Simulation summary

[r²SCAN+rVV10] a 6-atom Zn cluster on bare α-Al2O3(0001), unreacted with the surface (remark: this method missed its lab check; the flat form isn't level): energy of the heaped or upright form less the flat-lying form = 0.78 eV
[RPBE] 6-atom Ta cluster on the Ti(0001) surface, unreacted adsorbed state (remark: the same calculation in r2SCAN+rVV10 missed its lab check; the slab's magnetism may be an artefact): energy of the heaped or upright form less the flat-lying form = -0.43 eV
[r²SCAN+rVV10] adsorbed Au 3-mer on O-modified Ru(0001) (2×2 adlayer, θ = 1/4, hcp threefold sites), unreacted adsorbed state (remark: this method missed its lab check; the slab's magnetism may be an artefact): energy of the heaped or upright form less the flat-lying form = 0.55 eV
[DFT-PBEsol] 6-atom Bi cluster on clean W2N(001) in the tetragonal β-Mo2N structure type, unreacted adsorbed state (remark: the same calculation in r2SCAN+rVV10 missed its lab check; a larger cell may hold a lower, longer shape; the surface is metastable, as it has a lower form): energy of the heaped or upright form less the flat-lying form = 2.44 eV
[DFT-PBEsol] a 5-atom Pt cluster on bare cubic TaN(100), distorted, unreacted with the surface (remark: the same calculation in r2SCAN+rVV10 missed its lab check; a soft, vacancy-free slab, unlike the real crystal): energy of the heaped or upright form less the flat-lying form = 1.08 eV
[HSE06+D3(BJ)//r²SCAN+rVV10] Al_6 on single-layer WS2, unreacted adsorbed state (remark: the same calculation in r2SCAN+rVV10 missed its lab check; a larger cell may hold a lower, longer shape): energy of the heaped or upright form less the flat-lying form = -0.59 eV
[r²SCAN+rVV10] a 4-atom Ta cluster on Cu(100), unreacted with the surface (remark: this method missed its lab check): energy of the heaped or upright form less the flat-lying form = 1.39 eV
[RPBE] a 3-atom Ni cluster on TiN(111), with a full layer of O in the places of the next N, unreacted with the surface (remark: the same calculation in r2SCAN+rVV10 missed its lab check; an idealized termination): energy of the heaped or upright form less the flat-lying form = 0.22 eV
[DFT-PBEsol] supported Ag_6 cluster on bare TaC(100), unreacted adsorbed state (remark: the same calculation in r2SCAN+rVV10 missed its lab check): energy of the heaped or upright form less the flat-lying form = -0.10 eV
[DFT-PBEsol] a 4-atom Sb cluster on graphene, unreacted with the surface (remark: the same calculation in r2SCAN+rVV10 missed its lab check): energy of the heaped or upright form less the flat-lying form = -1.98 eV
[rev-vdW-DF2] Ta 3-mer on Si(111) with a complete CH3 termination of one CH3 on every top Si atom, unreacted adsorbed state (remark: the same calculation in r2SCAN+rVV10 missed its lab check; may include a change of the surface itself; rests on an intact structure that is metastable against reacting with the surface): energy of the heaped or upright form less the flat-lying form = -0.57 eV
[rev-vdW-DF2] a 5-atom Cu cluster on Si0.5Ge0.5(100)-(2×1), with one H on each dimer atom, unreacted with the surface (remark: the same calculation in r2SCAN+rVV10 missed its lab check; rests on an intact structure that is metastable against reacting with the surface): energy of the heaped or upright form less the flat-lying form = 0.04 eV
[RPBE] a 4-atom Ru cluster on bare CoSi2(111), ending in a Si-Co-Si trilayer, unreacted with the surface (remark: the same calculation in r2SCAN+rVV10 missed its lab check; its magnetic state differs between methods; the flat form isn't level): energy of the heaped or upright form less the flat-lying form = 5.05 eV
[DFT-PBEsol] 5-atom Au cluster on the W(110) surface, unreacted adsorbed state (remark: the same calculation in r2SCAN+rVV10 missed its lab check): energy of the heaped or upright form less the flat-lying form = 0.77 eV
[DFT-PBEsol] 4-atom Ru cluster on bare β-Mo2N(001), unreacted adsorbed state (remark: the same calculation in r2SCAN+rVV10 missed its lab check; rests on an intact structure that is metastable against reacting with the surface): energy of the heaped or upright form less the flat-lying form = 0.73 eV
[r²SCAN+rVV10] Pd_3 on single-layer MoS2, unreacted adsorbed state (remark: this method missed its lab check): energy of the heaped or upright form less the flat-lying form = 1.46 eV
[RPBE] supported Ir_6 cluster on bare ZrN(100), unreacted adsorbed state (remark: the same calculation in r2SCAN+rVV10 missed its lab check; the program warned about an electronic state; the flat form isn't level): energy of the heaped or upright form less the flat-lying form = -1.18 eV
[rev-vdW-DF2] Bi_6 cluster on the clean m-HfO2(-111) surface, unreacted adsorbed state (remark: the same calculation in r2SCAN+rVV10 missed its lab check; the flat form isn't level): energy of the heaped or upright form less the flat-lying form = -1.28 eV
[RPBE] 6-atom Au cluster on the Ta(110) surface, unreacted adsorbed state (remark: the same calculation in r2SCAN+rVV10 missed its lab check): energy of the heaped or upright form less the flat-lying form = 1.48 eV
[DFT-PBEsol] supported Rh_5 cluster on bare RuAl(110), unreacted adsorbed state (remark: the same calculation in r2SCAN+rVV10 missed its lab check; a larger cell may hold a lower, longer shape): energy of the heaped or upright form less the flat-lying form = 1.26 eV
[DFT-PBEsol] Ag_4 on single-layer WSe2, unreacted adsorbed state (remark: the same calculation in r2SCAN+rVV10 missed its lab check; the flat form may be barely stable, or a saddle): energy of the heaped or upright form less the flat-lying form = -0.19 eV
[DFT-PBEsol] a 6-atom In cluster on α-cristobalite SiO2(101) with 4.9 single silanols per nm², unreacted with the surface (remark: the same calculation in r2SCAN+rVV10 missed its lab check; the flat form isn't level): energy of the heaped or upright form less the flat-lying form = -0.20 eV
[rev-vdW-DF2] clean α-MoO3(010) surface with an adsorbed Ru_2 cluster, unreacted adsorbed state (remark: the same calculation in r2SCAN+rVV10 missed its lab check; may include a change of the surface itself; an atom lies within the surface): energy of the heaped or upright form less the flat-lying form = 0.49 eV
[r²SCAN+rVV10] a 5-atom W cluster on Mo(110), unreacted with the surface (remark: this method missed its lab check): energy of the heaped or upright form less the flat-lying form = 1.60 eV